Calculated properties

We ran RPBE//rev-vdW-DF2 on the reaction CH3CH2I* → C2H5* + I* on Ru(0001) precovered with 2.9 tmm per nm² (1.02 nm² cell, tmm: trimethylenemethane) (remark: not checked against measurements) and found that its ΔE of reaction with adsorbates at infinite separation is 0.43 eV.
When the reaction HCOOH* → COOH* + H* on Rh(211) precovered with 9.4 CO per nm² (1.07 nm² cell) is calculated with rev-vdW-DF2 (remark: not checked against measurements; the layer rearranges into a higher form than its reference, and a lower one may exist), the ΔE of reaction with adsorbates at infinite separation is 0.13 eV.
We ran r2SCAN+rVV10 on the reaction CoCp(CO)2 → Co(C5H5)(CO)* + CO* (dissociative adsorption) on TiN(100) surface without adsorbates (lateral cell area of 1.16 nm²) (remark: not checked against measurements) and found that its reaction energy ΔE, separated reactants → product is -1.07 eV.
We ran rev-vdW-DF2 on r2SCAN+rVV10 geometries on the reaction Si-O + HCl → Si-Cl + H-O of one molecule with one Si-O bond in borophosphosilicate glass (Si28B6P4O75, B:P:Si = 3:2:14) (3-bond average, typical sites) (remark: the same calculation in r2SCAN+rVV10 missed its lab check on reaction energies; the glass is a bond-switching model; at some sites the attacked bond doesn't fully break) and found that its energy of reaction from the separated gas molecule and glass, negative when energetically favored is 1.14 eV.
When the etch step *PdF + *F → PdF2(g) (the Pd is an adatom, and takes F from the terrace) on Pd(111) with 3.8 F per nm² on its terrace (1.05 nm² cell) is calculated with r2SCAN+rVV10 (remark: not checked against measurements; r2SCAN+rVV10's magnetism here may be an artefact), the energy of reaction to the adsorbed products, desorption energy not included is -0.77 eV and the ΔEr to the lowest-energy adsorbed product found is -0.92 eV.
When the reaction Si-N + CH3OH → Si-OCH3 + H-N of one molecule with one Si-N bond in amorphous Si2N2O (lowest found in a search over such bonds) is calculated with r2SCAN on r2SCAN+rVV10 geometries (remark: the same calculation in r2SCAN+rVV10 missed its lab check on reaction energies; a learned potential made the glass; the attacked bond doesn't fully break), the energy of reaction from the separated gas molecule and glass, negative when energetically favored is -0.36 eV.
When N transfer from adsorbed HfNBr to the Hf/N-terminated HfN(100) surface to give HfBr* and N* is calculated with r2SCAN+rVV10//rev-vdW-DF2 (remark: this method puts whole depositions too far uphill), the ΔE of reaction with adsorbates at infinite separation is 2.80 eV.
When the reaction Hf(NMe2)4 → Hf(NMe2)3* + NMe2* (dissociative adsorption) on bare rutile SnO2(110) (1.29 nm² cell) is calculated with RPBE//r2SCAN+rVV10 (remark: not checked against measurements; charge probably enters the slab's conduction band, so it's sensitive to the k-mesh and method; sensitive to the slab's thickness), the reaction energy at the most stable site found, from separated reactants to product is -1.15 eV.
When the ligand transfer Cl* + H(Me2amd) → Me2amd* + HCl (Me2amd = N,N'-dimethylacetamidinate), which hands Me2amd to a top Hf atom (originally bonded to 4 O and 3 Cl) on chlorinated monoclinic HfO2(-111), with 9.2 Cl per nm² (1.31 nm² cell) is calculated with HSE06-D3(BJ)//r2SCAN+rVV10 (remark: not checked against measurements; a far lower form of the product probably exists; a surface atom is also pulled from its site; includes the strain of a crowded layer), the E(adsorbed products) − E(separated reactants) is 1.73 eV.
When the reaction AlCpI* → AlI* + (Cp)* on Al-terminated D023-ZrAl3(110) is calculated with rev-vdW-DF2 (remark: this method puts whole depositions too far uphill), the ΔE of reaction with adsorbates at infinite separation is 0.25 eV.
When dissociation of H from adsorbed SiH3OC(CH3)(CHC(CH3)(O)), leaving SiH2OC(CH3)(CHC(CH3)(O))* with H* also adsorbed, at Ir(100) is calculated with optB88-vdW//rev-vdW-DF2 (remark: not checked against measurements; a lower, chelated state may have been missed), the ΔE of reaction with adsorbates at infinite separation is -1.89 eV.
When the reaction SiHCl3* → SiHCl2* + Cl* on Si-terminated tetragonal WSi2(112) precovered with 12.9 O per nm² (1.24 nm² cell) is calculated with rev-vdW-DF2 (remark: not checked against measurements; the surface itself rearranges; may include a further rebuilding of the surface), the ΔE of reaction with adsorbates at infinite separation is -0.48 eV.
We ran r2SCAN+rVV10 on the reaction Al-O + HCl → Al-Cl + H-O of one molecule with one Al-O bond in amorphous Al3O3N network (one representative 1.83 Å bond, attacked Al coordinated by 4 O and 1 N, leaving O by 3 Al at 114° and 129° to that bond) (remark: this method missed its lab check on reaction energies; a learned potential made the glass; other bonds change too; the search is unsure in glasses with a metal; the molecule falls apart with no barrier; the attacked bond doesn't fully break) and found that its energy of reaction from the separated gas molecule and glass, negative when energetically favored is 2.90 eV.
When the etch step (*Si)SiH3 + *Si-H → *Si-*Si + SiH4(g) (SiH4 leaving, with a neighbour's H; once the site has reacted with 2 H2) on H-terminated Si(110) (one H per surface Si atom) (1.25 nm² slab model) is calculated with HSE06-D3(BJ)//r2SCAN+rVV10 with a ωB97M-V cluster correction (remark: r2SCAN+rVV10 missed its lab check on desorption; may include the relief of strain in an etched pit), the reaction energy to separated products is 0.39 eV and the E_des of the gaseous product is 0.28 eV.
We ran optB88-vdW//rev-vdW-DF2 on the reaction NiI* → Ni* + I* on Al-terminated NiAl(100) (remark: this method puts whole depositions too far uphill) and found that its ΔE of reaction with adsorbates at infinite separation is 0.09 eV.
We ran RPBE//rev-vdW-DF2 on surface decomposition of CH3NH2* to CH2NH2* + H* on the Al termination of Ni2Al3(10-11) (remark: not checked against measurements) and found that its ΔE of reaction with adsorbates at infinite separation is -0.36 eV.
When the reaction Ge-O + HCl → Ge-Cl + H-O of one molecule with one Ge-O bond in amorphous GeO2 network (lowest-lying among such bonds considered) is calculated with r2SCAN on r2SCAN+rVV10 geometries (remark: the same calculation in r2SCAN+rVV10 missed its lab check on reaction energies; a learned potential made the glass; the attacked bond doesn't fully break), the energy of reaction from the separated gas molecule and glass, negative when energetically favored is -0.74 eV.
When BH_ads → B_ads + H_ads on the (111) surface of platinum is calculated with RPBE//rev-vdW-DF2 (remark: not checked against measurements), the ΔE of reaction with adsorbates at infinite separation is 0.46 eV.
When the reaction SiCl3* → SiCl2* + Cl* (decomposition of an adsorbed fragment; the group's Cl moves to a surface Si atom that is two bonds from its site, and its Si atom bonds to a surface Ge atom that is two bonds from its site) at the two atoms of one dimer (Si-SiCl3 and Si-Cl) on otherwise clean Si0.5Ge0.5(001)(2×1) of an unrelaxed epilayer lattice-locked to silicon, −2.0% biaxial strain (lateral cell area of 2.36 nm²) is calculated with rev-vdW-DF2//r2SCAN+rVV10 (remark: not checked against measurements; a state with two lone dangling bonds may have a lower, spin-polarized form; one random arrangement of the alloy), the reaction energy ΔE is 0.32 eV.
We ran rev-vdW-DF2 on the dissociation of adsorbed cyclo[C(CH3)CH2CH2CH2CH] into adsorbed cyclo[C(CH3)CH2CH2CHCH] and adsorbed H on the Si-terminated (210) surface of HfSi (cell axes ordered b < c < a) (remark: not checked against measurements) and found that its ΔE of reaction with adsorbates at infinite separation is 0.45 eV.
We ran rev-vdW-DF2 on SiH3CH3* → SiH2CH3* + H* on the Si-terminated TaSi2(10-12) surface with 7.9 CH3/nm² preadsorbed (lateral cell area: 1.53 nm²) (remark: not checked against measurements; the surface itself rearranges; the layer rearranges into a lower form than its reference; an adsorbed state may be short-lived; the layer rearranges into a higher form than its reference, and a lower one may exist; the layer has a lower arrangement that the search missed) and found that its ΔE of reaction with adsorbates at infinite separation is -0.50 eV.
When H loss from Si3H8* to give SiH3SiHSiH3* and H* on the Si-terminated (111) facet of NiSi2 already carrying 8.7 Cl adatoms per nm² (lateral cell area: 1.15 nm²) is calculated with rev-vdW-DF2 (remark: not checked against measurements; the surface itself rearranges), the ΔE of reaction with adsorbates at infinite separation is 0.83 eV.
We ran HSE06-D3(BJ)//r2SCAN+rVV10 with a ωB97M-V cluster correction on the etch step H(g) → H (on the site's own Ge), with the surface's Ge-Ge parted (the first reaction of H• near the Ge-Ge chain bond of (*Ge)(*GeH)2GeH) on Ge(110), with one H on each top Ge atom (1.36 nm² cell) (remark: not checked against measurements) and found that its ΔE (separated reactants → product) is -1.02 eV.
When surface decomposition of SiBrI2* to SiBrI* + I* on the Si termination of Mo5Si3(110) is calculated with optB88-vdW//rev-vdW-DF2 (remark: not checked against measurements), the ΔE of reaction with adsorbates at infinite separation is -1.01 eV.